anatase (TiO$_{2}$), H$_{\mathrm{i}}$–Mg$_{\mathrm{Ti}}$ pair, charge 0, spin 1/2, about Cs symmetry, nucleus: O with 3 Ti at 1.93 to 1.99 Å, 2.71 Å from the atom with the most spin, mean of 2 alike by r2SCAN on HSE06 geometries (remark: this charge is never the stable one; in a test radical the isotropic part was over 25% off the all-electron value) → isotropic part of the ¹⁷O hyperfine tensor -11.5 MHz, anisotropic part b of the ¹⁷O hyperfine interaction (A∥ = a$_{iso}$ + 2b) -7.90 MHz
ferroelectric orthorhombic HfO$_{2}$, O$_{\mathrm{i}}$–Zr$_{\mathrm{Hf}}$ pair, charge -1, spin 1/2, about C1 symmetry, nucleus: O with 1 O at 2.00 Å and 4 Hf at 2.07 to 2.88 Å, part of the defect and with the most spin by r2SCAN on HSE06 geometries (remark: this charge is never the stable one; the electron may be partly the host's own; in a test radical the isotropic part was over 25% off the all-electron value) → isotropic part of the ¹⁷O hyperfine tensor -90.9 MHz, anisotropic part b of the ¹⁷O hyperfine interaction (A∥ = a$_{iso}$ + 2b) -86.3 MHz
theta-Al$_{2}$O$_{3}$, N$_{\mathrm{O}}$–N$_{\mathrm{O}}$ pair, charge +1, spin 1/2, on the O site with 3 Al at a mean 1.79 Å and the O site with 3 Al at a mean 1.79 Å, about C2h symmetry, nucleus: O with 3 Al at 1.76 to 1.88 Å, 2.96 Å from the atom with the most spin, mean of 4 alike by DD-PBE0 on HSE06 geometries (remark: this charge is never the stable one) → isotropic part of the ¹⁷O hyperfine tensor -0.64 MHz, anisotropic part b of the ¹⁷O hyperfine interaction (A∥ = a$_{iso}$ + 2b) -1.14 MHz, nuclear quadrupole coupling constant of ¹⁷O 2.77 MHz, site spin magnetisation (Voronoi-cell integration) 0.005 electrons
baddeleyite (ZrO$_{2}$), Ge$_{\mathrm{Zr}}$–Ge$_{\mathrm{Zr}}$ pair, charge -1, spin 1/2, about C1 symmetry, nucleus: O with 3 Zr at 2.13 to 2.24 Å and 1 Ge at 2.41 Å, 2.41 Å from the atom with the most spin by DD-PBE0 on HSE06 geometries (remark: this charge is never the stable one) → isotropic part of the ¹⁷O hyperfine tensor -48.6 MHz, anisotropic part b of the ¹⁷O hyperfine interaction (A∥ = a$_{iso}$ + 2b) -12.2 MHz, nuclear quadrupole coupling constant of ¹⁷O -0.78 MHz, site spin magnetisation (Voronoi-cell integration) 0.086 electrons
MgO (magnesium oxide), Ti$_{\mathrm{Mg}}$–N$_{\mathrm{O}}$ pair, charge 0, spin 1/2, about C4v symmetry, nucleus: O with 5 Mg at 2.09 to 2.14 Å and 1 Ti at 2.13 Å, 2.13 Å from the atom with the most spin, mean of 4 alike by DD-PBE0 on HSE06 geometries → isotropic part of the ¹⁷O hyperfine tensor 0.81 MHz, anisotropic part b of the ¹⁷O hyperfine interaction (A∥ = a$_{iso}$ + 2b) -3.58 MHz, nuclear quadrupole coupling constant of ¹⁷O -0.61 MHz, site spin magnetisation (Voronoi-cell integration) 0.027 electrons
ordered Hf$_{0.5}$Zr$_{0.5}$O$_{2}$ (Pc), C$_{\mathrm{O}}$–Al$_{\mathrm{Hf}}$ pair, polar orthorhombic phase, Hf and Zr in alternate (001) planes, charge 0, spin 1/2, on the O site with 2 Hf and 1 Zr at a mean 2.11 Å, about C1 symmetry, nucleus: O with 1 C at 1.47 Å, 1 Hf at 2.11 Å and 2 Zr at 2.25 to 2.78 Å, 1.47 Å from the atom with the most spin by r2SCAN on HSE06 geometries (remark: in a test radical the isotropic part was over 25% off the all-electron value) → isotropic part of the ¹⁷O hyperfine tensor -17.3 MHz, anisotropic part b of the ¹⁷O hyperfine interaction (A∥ = a$_{iso}$ + 2b) -10.1 MHz
α-quartz SiO$_{2}$ (P3$_{2}$21), Cu$_{\mathrm{i}}$–Sn$_{\mathrm{Si}}$ pair, charge +2, spin 1/2, about C1 symmetry, nucleus: O with 2 Si at 1.62 to 1.65 Å, 2.58 Å from the atom with the most spin by PBEsol on HSE06 geometries → isotropic part of the ¹⁷O hyperfine tensor -10.7 MHz, anisotropic part b of the ¹⁷O hyperfine interaction (A∥ = a$_{iso}$ + 2b) -3.80 MHz, nuclear quadrupole coupling constant of ¹⁷O -4.57 MHz, site spin magnetisation (Voronoi-cell integration) 0.021 electrons
β-Ga$_{2}$O$_{3}$, Zn$_{\mathrm{Ga}}$–Fe$_{\mathrm{Ga}}$ pair, charge 0, spin 2, on the Ga site with 4 O at a mean 1.84 Å and the Ga site with 6 O at a mean 2.00 Å, about C1 symmetry, nucleus: O with 2 Ga at 1.85 to 1.86 Å and 1 Fe at 1.92 Å, 1.92 Å from the atom with the most spin by r2SCAN on HSE06 geometries (remark: in a test radical the isotropic part was over 25% off the all-electron value) → isotropic part of the ¹⁷O hyperfine tensor -15.9 MHz, anisotropic part b of the ¹⁷O hyperfine interaction (A∥ = a$_{iso}$ + 2b) 1.78 MHz